Computed values

sapphire (Al2O3), Y–Zn defect pair (Y_Al–Zn_Al), charge +2, spin 3/2, about C1 symmetry, nucleus: Y with 8 O at 2.07 to 3.02 Å, part of the defect, 3.04 Å from the atom with the most spin
functional: DD-PBE0 on HSE06 geometries
remark: the ground state is unsure
spin-up minus spin-down electron count in the atom's Voronoi cell: 0.010 electrons

rutile TiO2 [P42/mnm], Hg on Ti's site, charge -1, spin 1/2, about Ci symmetry, nucleus: O with 3 Ti at 1.95 to 1.96 Å, 4.55 Å from the atom with the most spin, mean of 2 alike
functional: r²SCAN on HSE06 geometries
remark: this charge is never the stable one
e²qQ/h for ¹⁷O: 1.21 MHz
spin-up minus spin-down electron count in the atom's Voronoi cell: 0.005 electrons

monoclinic ZrO2 [P21/c], F on O's site next to Nb on Zr's site, in its lowest form at each charge
functional: r2SCAN meta-GGA
remark: the supercell may bias an open shell's anisotropy; not checked against measurements
lowest eigenvalue of the elastic dipole tensor in charge state 0 (positive for lattice expansion): -1.6 eV
middle principal value of the elastic dipole tensor P_ij at q = 0 (positive = expands the crystal): 0.6 eV
maximum eigenvalue of the elastic dipole tensor P_ij for q = 0 (positive = expansive): 3.8 eV

the product complex of the gas-phase ligand exchange SnCl2 + BBr3 → SnBrCl + BBr2Cl, singlet
functional: ωB97X-D3(BJ)
B–Cl distance (bond formed in the reaction): 1.80 Å
MBO(B–Cl) for the bond formed during the reaction: 1.24

bare Rh(111), band of the Mo-Cl stretch of Cl bonded to Mo (one mode per cell) at the reacting site before the step MoO2Cl* → MoO2* + Cl* (earlier: MoO2Cl2 dissociates at its bond to Cl), 1.0 nm² cell
functional: r²SCAN+rVV10
remark: not checked against measurements
I_IR per cell (E ⊥ surface): 41 km/mol

clean GaAs(111)A-(2×2) surface, reaction GaCl3(g) → GaCl2* + Cl* (dissociative adsorption; GaCl2 goes to the As atom and Cl to the Ga atom) at two bonded surface atoms (bare Ga and bare As), 1.66 nm² simulation cell
functional: RPBE//r²SCAN+rVV10
remark: r2SCAN+rVV10 missed its lab check on barriers
barrier height referenced to the adsorbed state: 0.19 eV
saddle-point energy relative to the separated reactants: -0.41 eV

clean NiSi(010) (Pnma setting, b the shortest axis), I atom (bonded to Hf, and to Ni and Si of the surface) of intact adsorbed HfI4, coverage = 0.89/nm2
functional: r²SCAN+rVV10
remark: the thin slab distorts; the surface is metastable, as it has a lower form; partly dissociated, with a bond stretched by over 18%; at best metastable, as a reacted form is lower
bond length d(I-Hf): 3.26 Å
distance from adsorbate I to the bonded surface Ni atom: 2.75 Å
distance from adsorbate I to the bonded surface Si atom: 2.76 Å
z coordinate relative to the highest non-hydrogen atom of the slab without adsorbate: 2.5 Å

a-InGaO (In:Ga = 1:2), In atom (bonded to 6 O; 2.95 Å from the defect) at interstitial H (charge -1; as H on metal; nearest metals Ga at 1.6 Å, In at 2.1 Å, Ga at 2.8 Å, Ga at 2.8 Å and Ga at 2.8 Å)
functional: HSE06 on r²SCAN geometries
remark: such values missed their lab check, which had only other elements; a learned potential made the glass; usually not the lowest form at this charge
¹¹⁵In quadrupolar coupling constant C_Q: -298 MHz